At the r²SCAN level, an O atom (bonded to 1 In, 1 Ga and 1 Zn; 3.18 Å from the defect) at an O vacancy holding one H (charge +1; as H on metal; the missing O was bonded to 2 Ga and 1 Zn; nearest metals Ga at 1.8 Å, Ga at 2.1 Å, Zn at 2.7 Å, In at 3.6 Å and In at 3.9 Å) in amorphous InGaZnO4 of low density (5.24 g/cm³) (remark: such values missed their lab check; a learned potential made the glass) shows a quadrupole coupling C_Q of ¹⁷O of 5.34 MHz and a field-gradient asymmetry η of 0.39.